crystal, symmetry, functional, result
calcium pyrovanadate, C2/m, r2SCAN meta-GGA, atomic volume 14.7 A^3/atom
ilmenite-type LN, -, "r²SCAN with the gap of HSE06, with independent particles", max. principal optical refractive index extrapolated to zero photon energy 2.14; E0 (Wemple-DiDomenico model) 8.8 eV
strontium orthogermanate, P2₁/c, "r²SCAN, of the electrons alone, at long wavelengths", birefringence δ 0.034; RI 1.795
Y₄Sb₃S, R3̄m, r²SCAN+rVV10, atomic volume 27.3 A^3/atom